Calculated properties

Calculations on Sn₃CdO₄ [Amm2] (same cell size and shape as Sn₃ZnO₄) with r²SCAN+rVV10 yield a mean nearest-neighbor separation of 2.162 Å and a mean Cd-site bond distance (CN = 4) of 2.255 Å.
Calculations on HfCu₂ [I4/mmm] with HSE06 hybrid DFT yield a mean density of states in a window of roughly ±0.2 eV centred on EF of 0.228 states/eV per atom and a mean Fermi velocity ⟨vF⟩ of 3.729 10⁵ m/s.